First-principles data

* tetragonal Fe7Co [I4/mmm]: GGA-PBEsol D(E) averaged from about 0.4 eV below to about 0.4 eV above E_F 0.872 states/eV per atom, spin polarization near E_F 22.37 %, maximum site-projected spin moment 2.395 μB
* Pd2Al, (001)-cut slab, approximately 15 Å thick, with Au on the outermost Pd sites: GGA-PBEsol (remark: doubtful) D(E) averaged from about 0.2 eV below to about 0.2 eV above E_F 0.358 states/eV per atom
* orthorhombic MgZnVO4 [Imma]: GGA-PBEsol average volume per atom 10.4 Å³ per atom
* monoclinic NbWV2O8 [Cm], F_{O} defect (site 4 of 8), 1/24 substitution: DFT-LDA D(E) averaged from about 0.4 eV below to about 0.4 eV above E_F 0.456 states/eV per atom, spin polarization near E_F 64.58 %, total spin moment m_s of the cell 14.95 μB, maximum site-projected spin moment 2.044 μB
* monoclinic Sn3GeSi9C [Cm]: r2SCAN meta-GGA theoretical density 3.892 g/cm³, mean NN distance 2.288 Å, a 16.93 Å, b 3.892 Å, cell parameter along the c axis 9.655 Å, angle between the a and c axes of the conventional cell 111.5 degrees
* D019 Ni3Al, v_{Ni}^{0} defect, Ni-rich environment, 24 atoms per supercell: GGA-PBEsol formation energy E_f 1.64 eV
* monoclinic Y2O3, Ta_{Y} defect (site 2 of 3), 1/18 substitution: DFT-LDA (remark: doubtful: the moment doesn't fit the electron count, so bands are partly filled on this k-mesh) total spin moment m_s of the cell 1.873 μB, maximum site-projected spin moment 0.785 μB
* YRh2B2C, (100)-cut slab, approximately 8 Å thick, with Ir on the outermost Rh sites: GGA-PBEsol D(E) averaged from about 0.2 eV below to about 0.2 eV above E_F 0.386 states/eV per atom